Computed values

| Compound | System | Method | Remark | Result |
|---|---|---|---|---|
| W on Ga's site with added H near the interface of amorphous Al2O3 on β-Ga2O3(-201) | 0.3 Å inside β-phase Ga2O3 from interface #1 | r2SCAN meta-GGA | one site in one model; a metastable level in HSE06; the passivant doesn't stay bonded at the defect; not checked against measurements | defect transition energy (+3/+2) measured upward from the top of the β-Ga2O3 valence band 2.66 eV; defect transition energy (+2/+1) measured upward from the top of the β-Ga2O3 valence band 2.21 eV |
| interstitial H near the β-Ga2O3(-201)/a-SiO2 interface | 5.2 Å into the β-Ga2O3 from interface 2, bonded to 1 O at charge +1, bonded to 2 Ga at charge -1 | TASK | one site in one model; a metastable level in HSE06; the H stays a proton, with its electrons on the stack's own atoms; the same calculation in HSE06 missed its lab check | defect transition energy (0/-1) measured upward from the top of the β-Ga2O3 valence band 2.36 eV |